Simulation summary

Crystal  Symmetry  Case  Method  Remark  Result  measured
Pt-Cu compound PtCu3  P63/mmc, no. 194  (0001) surface plane, 6.3 Å thick film  r2SCAN+SOC  -  D(E) averaged from about 0.2 eV below to about 0.2 eV above E_F 0.409 states/eV per atom  -
VPtS4  C2/m  sheet, 2 layers  r2SCAN+rVV10  -  workfunction 6.20 eV  -
B4PAsSb2  R3m, no. 160  (11-20) surface plane, 3.5 Å thick film  HISS  -  IP 6.10 eV  -
Mg2CrFeAl2O8  Imm2, no. 44  -  HSE06  not the ground state  V/N 9.9 Å³/atom  -
Zr4GaSi  I422  -  r2SCAN  -  formation enthalpy -0.69 eV/atom  -
V2AuS4  Imm2  (100) surface, 4.7 Å film  WC  -  D(E) averaged from about 0.2 eV below to about 0.2 eV above E_F 0.687 states/eV per atom  -
Sr-Au-Ag-Zn compound SrAu2AgZn2  P-3m1, no. 164  neutral Au_Ag defect, 36 atoms/cell  r2SCAN+D3(BJ)-ATM  doubtful  D(E) averaged from about 0.4 eV below to about 0.4 eV above E_F 0.386 states/eV per atom  -
Pt-Ni-Cu compound PtNi2Cu3  Cm, no. 8  (010) surface plane, 6.5 Å thick film  HSE06  -  total magnetic moment per atom 0.34 μB per atom  -
Ra2YMoO6  Fm-3m  (110) surface, 6.0 Å film  HISS  -  calculated band-gap energy 0.00 eV  -
Fe-Ni-Pt-In compound FeNi5Pt8In2  Fmmm, no. 69  -  r2SCAN+rVV10  doubtful: it includes the strain energy of another functional's geometry  formation enthalpy -0.28 eV/atom  -
Ta-W-Mo compound Ta3W4Mo  P4/mmm, no. 123  -  EAM (force field)  -  softest optical mode frequency at q = 0 (negative if unstable) 64.32 cm^-1  -
Ta-Fe-Co compound Ta2Fe3Co  P63/mmc, no. 194  (10-10) surface plane, 12.2 Å thick film  r2SCAN  -  total magnetic moment per atom 1.39 μB per atom  -
tungsten oxide WO3  Pbcn, no. 60  -  r2SCAN+rVV10  doubtful: it includes the strain energy of another functional's geometry  formation enthalpy -2.33 eV/atom  WO3 (P21/c): formation enthalpy -201.45 kcal/mol (298 K, yellow form)
alpha-UO3  P-3m1  (10-10) surface, 13.0 Å film  PBEsol+U  -  conduction band minimum below the vacuum level 5.31 eV  -
In7GaSe6S2  P3m1, no. 156  Cd_In defect (site 2 of 7), 1 in every 21 substituted  LDA  doubtful: it includes the strain energy of another functional's geometry  substitution energy E_sub 0.85 eV  -
Pt-Au-Cu compound Pt4AuCu  P4/mmm, no. 123  -  r2SCAN  -  formation enthalpy -0.02 eV/atom  -
YbBO3  R-3c, no. 167  Si_B defect, 1 in every 8 substituted  TPSS  doubtful: it includes the strain energy of another functional's geometry  substitution energy E_sub 1.85 eV  -
Hf3CuC  Cmcm  -  PET-OMAD-S (machine-learned potential)  -  formation enthalpy -0.51 eV/atom  -
magnesium silver indium sulfide Mg2AgInS4  Cm, no. 8  (010) surface plane, 8.1 Å thick film  PBEsol  -  IP 5.72 eV  -
magnesium cadmium mercury sulfide MgCdHg3S5  R3m, no. 160  Se_S defect (next to 1 Cd and 3 Hg), 1 in every 20 substituted  PBEsol  -  substitution energy E_sub 0.09 eV  -
zirconium molybdenum nitride ZrMoN2  Pnma, no. 62  B_N defect (next to 3 Mo and 3 Zr), 1 in every 16 substituted  TM  -  D(E) averaged from about 0.4 eV below to about 0.4 eV above E_F 0.264 states/eV per atom  -
Rh-Co-Al compound RhCo2Al4  R-3m, no. 166  neutral Vac_Rh defect, 28 atoms/cell  r2SCAN  -  D(E) averaged from about 0.4 eV below to about 0.4 eV above E_F 0.606 states/eV per atom  -
RuNbO4  P-421m  F substituting for O (next to 1 Nb and 2 Ru), 1 in 16  PBEsol  -  D(E) averaged from about 0.4 eV below to about 0.4 eV above E_F 0.334 states/eV per atom  -
RbSO2H  C2/m, no. 12  F_O defect (site 2 of 3), 1 in every 16 substituted  r2SCAN  -  cell spin magnetic moment 1 Bohr magnetons; maximum spin magnetic moment on a single atom 0.179 Bohr magnetons  -
AgZn2Ga  P4/mmm  (110) surface, 4.8 Å film  LDA  -  workfunction 4.70 eV  -
cesium zinc phosphide CsZn4P3  P4/mmm, no. 123  Se_P defect (8-fold site), 1 in every 12 substituted  PET-OMat-S (machine-learned potential)  -  substitution energy E_sub -0.08 eV  -
Pd-Au-In compound PdAu3In  Cmcm, no. 63  (010) surface plane, 10.7 Å thick film  r2SCAN  -  E_surf 1.03 J/m2  -
tantalum niobium molybdenum phosphide TaNbMoP3  Cm, no. 8  -  r2SCAN  -  lattice parameter a 8.685 Å; length of lattice vector b 3.296 Å; c lattice constant 6.587 Å  -
VSn3SSe7  Pm, no. 6  atomically thin sheet, 1 ML  r2SCAN+D3(BJ)  -  maximum spin magnetic moment on a single atom 1.229 Bohr magnetons  -
scandium gallium germanide Sc4Ga3Ge  Pmm2, no. 25  neutral Vac_Sc defect (next to 6 Ga and 1 Ge), 32 atoms/cell  LDA  -  D(E) averaged from about 0.4 eV below to about 0.4 eV above E_F 0.757 states/eV per atom  -
Mg-Ti-Ga compound Mg2TiGa  P4/mmm, no. 123  neutral Vac_Ti defect, relative to the pure elements, supercell of 32 atoms  HSE06  doubtful: it includes the strain energy of another functional's geometry  formation energy 1.01 eV  -
Mg-Ni-Al compound Mg2NiAl3  P63/mmc, no. 194  neutral Vac_Ni defect, relative to the pure elements, supercell of 36 atoms  r2SCAN  -  formation energy 2.42 eV  -